## Ti2Fe3Al [P63/mmc], (10-12) surface
DFT-r2SCAN results
surface energy σ: 2.52 J/m²

## MnBr2 [P-3m1]
r²SCAN+U+rVV10 results
enthalpy of formation: -1.24 eV atom⁻¹
measured: MnBr2 (hexagonal, P-3m1): formation enthalpy -384.9 kJ/mol (298 K)